DFT results

At the rev-vdW-DF2 level, C2 adsorbed on Al/Co-terminated CoAl(110) precovered with 3.3 I per nm² (0.91 nm² cell) shows a net atoms-in-molecules (AIM) charge of the adsorbate of -1.72 e, a ΔWF on adsorption of 0.18 eV and a wavenumber of the stiffest harmonic adsorbate mode of 1576 cm⁻¹.

According to r2SCAN ΔSCF on r2SCAN+rVV10 geometries, an O atom (in H2IO3Si; bonded to 2 O) of the adsorbed product of the step O-SiH2I* + O3 → O-SiHI(OOOH)* (earlier: SiH2I2 binds at O-H and loses I as HI) on α-cristobalite SiO2(101) with 4.9 single silanols per nm² (coverage 0.61 per nm²) (remark: not checked against measurements; the product may have lower forms; less sure, as electrons probably drifted into a level that the hole pulls down) has an O 1s binding energy shift referenced to O bonded to 2 O in the free O3 molecule of -6.10 eV and a final-state part of the O 1s core-level shift relative to O bonded to 2 O in gas-phase O3 of -1.95 eV.

At the harmonic transition-state theory on rev-vdW-DF2 level, the reaction Rh(EtCp)(cod)* → Rh(cod)* + (EtCp)* on Rh(211) precovered with 1.1 (EtCp) per nm² (1.78 nm² cell, cod: 1,5-cyclooctadiene) (remark: this method missed its lab check on clean surfaces' barriers; may be too fast, as any rise to the separated fragments isn't counted) shows a base-10 logarithm of the reaction probability per incident gas molecule at 300 °C, if not blocked by the layer of 0.0.

According to r2SCAN with HSE06 band edges, Si_i in cubic ordered Ga0.875Al0.125As (F-43m) (ordered alloy, at the chemical-potential limit that minimizes the defect formation energy, μ_Si = 0 eV referenced to the element) (remark: a lower state may be missing; not checked against measurements) has a formation energy E_f of the defect with charge +3 for a Fermi level at the top of the valence band of 2.80 eV, a formation energy E_f of the defect with charge +2 for a Fermi level at the top of the valence band of 2.60 eV, a formation energy E_f of the defect with charge +1 for a Fermi level at the top of the valence band of 3.52 eV, a formation energy E_f of the defect with charge 0 for a Fermi level at the top of the valence band of 4.26 eV and a ΔH_f (E_F = E_VBM + E_g/2) of 4.08 eV.

At the HSE06 ΔSCF on r2SCAN+rVV10 geometries level, a C atom (bonded to 3 H and N; one of 8 alike) of intact adsorbed Hf(NMe2)4 on bare amorphous InGaZnO4 (coverage 0.86 per nm²) (remark: not checked against measurements; one small patch, and a learned potential made the glass; partly dissociated, with a bond stretched by over 18%) shows a C 1s core-level shift (CLS) vs. C bonded to 3 H and N in gas-phase TDMAH, averaged over 8 such atoms of 0.62 eV.

At the HSE06 hybrid DFT level, Ni_Ti in antiferrodistortive SrTiO3 (charge -1, spin 1/2, about C1 symmetry, nucleus: O with 1 Ti at 1.91 Å, 1 Ni at 1.94 Å and 4 Sr at 2.66 to 2.79 Å, 1.94 Å from the atom with the most spin) (remark: some of the distortion may be the host's own) shows a ¹⁷O isotropic hyperfine coupling constant of -12.5 MHz, an anisotropic ¹⁷O hyperfine coupling constant b (A∥ = a + 2b) of 1.18 MHz, a nuclear quadrupole coupling constant of ¹⁷O of -4.79 MHz, a quadrupolar asymmetry parameter η_Q of 0.05, a spin-up minus spin-down electron count in the atom's Voronoi cell of -0.015 electrons and a s contribution to the site's PAW-sphere spin magnetisation of 0.001 electrons.

At the r2SCAN+rVV10 level, the originally bare (1-102) face of alpha-Al2O3 after uptake of 0.8 HBr molecules per square nanometer (1.22 nm² slab cell) (remark: from a provisional projection) shows an initial mean ICOHP of intact Al–O backbonds, surface Al later bonded to 1 added Br of -5.00 eV and an ICOHP_avg,after of retained Al–O back bonds for surface Al coordinated by 1 added Br of -4.07 eV.

At the r2SCAN+rVV10 with HSE06 band edges + a hydrogenic model with r2SCAN's band mass level, Cu_i in rocksalt PbS (under the most favourable growth conditions for the dopant, Δμ_Cu = 0 eV relative to the elemental phase) (remark: a lower state may be missing; not checked against measurements) shows a formation energy E_f of the defect with charge 0 for a Fermi level at the top of the valence band of 1.37 eV.

According to PBEsol on r2SCAN geometries, In on Nb's site in Nb2N (P-31m) (remark: not checked against measurements) has a defect formation energy of dissolved In, chemical potentials fixed by bulk In and bulk Nb of 2.99 eV.

At the HISS level, H interstitial in amorphous In-Ga-Sn-O (In:Ga:Sn = 1:1:1) (site mean) (remark: a learned potential made the glass; not checked against measurements; some of its traps are shallow in r2SCAN, and may ionise in a larger cell) shows an energy difference at charge -1 (hydroxyl next to two trapped electrons minus hydride) of -0.94 eV.

At the ωB97M-V//ωB97X-D3(BJ) level, the gas-phase dissociation Nb(SiMe3)Cl4⁺ (rearranged) → Nb(SiMe3)Cl3⁺ + Cl (remark: not checked against measurements; a ground state's spin is unsure) shows a dissociation energy D_0 of 3.87 eV.

According to r2SCAN meta-GGA, In at the Σ5 (310)[001] symmetric tilt grain boundary in fcc Ir (one solute atom per 0.94 nm²) (remark: this method missed its lab check) has an impurity segregation energy from substitutional solution in bulk iridium, energetically most favourable site (negative if bound) of -1.15 eV.

According to rev-vdW-DF2, SiBr2N(CH3)2* → SiBrN(CH3)2* + Br* on C49 TiSi2(021) (Si-terminated, a < c < b setting) has a transition-state Si–Br bond length for the bond being broken of 2.44 Å, a magnitude of the TS imaginary frequency with the slab atoms held fixed of 26 cm⁻¹, a net adsorbate charge at the transition state from Bader analysis of -0.66 e and a zero-point energy contribution to the forward activation barrier of -0.01 eV.

At the DFT (PBEsol) level, interstitial K in zinc-blende InP (F-43m) (in the lowest form on its migration path) (remark: the same calculation in r2SCAN missed its lab check) shows a relaxation volume at charge +1, Fermi level at the top of the valence band of 25.8 Å3 and a V_rel (q = +1, E_F = CBM) of 38.6 Å3.

According to HSE06 on r2SCAN geometries, an O atom (bonded to 1 In and 2 Ga; 2.94 Å from the defect) (the lower in coupling of 2 such) at interstitial H (charge -1; as H on metal; nearest metals Ga at 1.8 Å, In at 1.9 Å, Ga at 3.1 Å, Ga at 3.3 Å and Ga at 3.3 Å) in a-InGaZnO (In:Ga:Zn = 1:3:2) (remark: such values missed their lab check; a learned potential made the glass; usually not the lowest form at this charge; includes a lasting rearrangement of the glass) has a ¹⁷O QCC (C_Q) of 5.42 MHz.

According to ωB97M-V//ωB97X-D3(BJ), the gas-phase dissociative ionization e⁻ + RuH(iPr-amd)(CO)2 → Ru(iPr-amd)(CO)2⁺ + H + 2 e⁻ (iPr-amd: N,N'-diisopropylacetamidinato) (remark: not checked against measurements; a ground state's spin is unsure) has a thermochemical threshold at 0 K of 9.71 eV.

At the DFT (PBEsol) level, the band of the symmetric C-H stretch of CH2 bonded to two C (mixed with the symmetric C-H stretch of CH3 bonded to C; one mode per cell) at the reacting site after the step O-H* + Si(nPr)Cl3 → O-Si(nPr)Cl2* + HCl on HfO2(-111) (monoclinic, hydroxylated, terminal OH 2.3/nm², bridging OH 2.3/nm²) (1.3 nm² per periodic cell) (remark: not checked against measurements; the product may have lower forms) shows an I_IR per cell (E ⊥ surface) of 11 km/mol.

According to RPBE at r2SCAN's lattice, the Fe_Ga-S_N associate in wurtzite GaN (P63mc) (Cs geometry, charge q = 0) has an average distance between the defect S atom and 3 neighboring Ga atoms of 2.238 Å.

According to HSE06 on r2SCAN geometries, a Zn atom (bonded to 4 O at 1.96 to 2.07 Å) in amorphous GaZnO_x (Ga/Zn = 1/1) (non-defective cell, melt-quench realization 4) (remark: such values missed their lab check; a learned potential made the glass) has a ⁶⁷Zn quadrupolar coupling constant C_Q of 21.3 MHz.

According to DFT-LDA, Zn-substituted rocksalt CaO (4 Zn_Ca per 16-f.u. cell) (a single stress-free quasirandom cell with Cm symmetry, pseudocubic lattice constants a ≤ b ≤ c) (remark: not checked against measurements; functionals give different space groups) has a lattice parameter along the a axis of 4.574 Å, a length of lattice vector b of 4.574 Å, a c of 4.630 Å, a cell volume per formula unit of 24.22 Å3 and a greatest deviation of any interaxial angle from 90° of 0.1 deg.

According to HSE06 ΔSCF on r2SCAN+rVV10 geometries, a Cl atom (bonded to Ga of the surface; accepting 3 H bonds from O) of reacted HCl (split into Cl (on Ga) and H (on O)) on hydroxylated β-Ga2O3(010) at a terminal OH coverage of 5.8 nm⁻² and a bridging OH coverage of 5.8 nm⁻² (adsorbed at a surface density of 0.73 × 10¹⁴ per cm²) (remark: not checked against measurements; other products may be lower) has an E_B(Cl 2p3/2) − E_B(Cl 2p3/2, Cl bonded to H in HCl gas) of -4.04 eV.

At the r2SCAN meta-GGA level, migration of the carbon interstitial in hexagonal niobium nitride (NbN) (P-6m2) (equilibrium site C in place of an ejected N, saddle of highest energy on the (001) in-plane path, C with 2 nearest N) (remark: rough, from a coarse k-mesh) shows a relaxation volume of 6.9 Å3.

According to r2SCAN on HSE06 geometries, the N_O-Si_Hf associate in zircon-type HfSiO4 (charge -2, spin 1/2, about C1 symmetry, nucleus: O with 1 Si at 1.60 Å and 1 Hf at 2.01 Å, 2.55 Å from the atom with the most spin) has a nuclear quadrupole coupling constant of ¹⁷O of -3.31 MHz and a spin-up minus spin-down electron count in the atom's Voronoi cell of 0.026 electrons.

According to TASK, an O vacancy whose neighbors include 2 N in place of 2 O, near the interface of a-HfO2 on a-InGa3Zn2O8 (distance from interface 1 into the amorphous HfO2: 0.2 Å) (remark: one site in one model; a metastable level in HSE06; the glass itself may hold the carrier; a nearby site is lower; a lower state of another sort isn't counted; includes a wider rearrangement of the stack; the same calculation in HSE06 missed its lab check) has a (+5/+4) charge transition level above the VBM of amorphous InGa3Zn2O8 of 0.82 eV.